Calculations on K on Ga's site in wurtzite GaN (space group P63mc) (charge -1, spin 1/2, about Cs symmetry, nucleus: Ga with 4 N at 1.93 to 1.95 Å, 4.59 Å from the atom with the most spin, mean of 2 alike) with DD-PBE0 on HSE06 geometries yield a ⁶⁹Ga quadrupole coupling constant of -3.66 MHz and a Voronoi spin population of the atom of 0.004 electrons. Calculations on F on O's site next to Li on Ga's site in β-Ga2O3 (space group C2/m) (charge +1, spin 1, on the Ga site with 4 O at a mean 1.84 Å and the O site with 3 Ga at a mean 1.91 Å, about Cs symmetry, nucleus: Ga with 4 O at 1.83 to 1.86 Å, 3.27 Å from the atom with the most spin) with r2SCAN on HSE06 geometries (remark: the sign means little, as η is near 1) yield a ⁶⁹Ga quadrupole coupling constant of -16.2 MHz. With HSE06, we obtain for Mg on Zn's site next to W on In's site in InGaZnO4 (space group P2/m) (Ga and Zn ordered in rows, charge +1, spin 1, on the In site with 6 O at a mean 2.19 Å, about C1 symmetry, nucleus: Ga with 5 O at 1.86 to 2.16 Å, 3.6 Å from the atom with the most spin) (remark: sensitive to the k-mesh) a ⁶⁹Ga quadrupole coupling constant of 16.9 MHz, an asymmetry of the EFG tensor of 0.17, a Voronoi spin population of the atom of 0.002 electrons, a Ns↑ − Ns↓ in the atom's PAW sphere of 0.002 electrons and an atomic p spin population ρp (PAW sphere) of 0.001 electrons.